| compound | space group | case | functional | result |
|---|---|---|---|---|
| AgBC₄N₄ (silver tetracyanoborate) | #215 | +0.75% strain applied along the [111] axis | r²SCAN | strain energy 0.046 meV/atom; uniaxial stress σ (positive in tension) 0.097 GPa |
| SiC (silicon carbide) | #44 | under biaxial strain of +3% in the (001) plane | GFN1-xTB (tight binding) | strain energy 28.38 meV/atom; ⟨σ∥⟩ (tension positive) 12.13 GPa |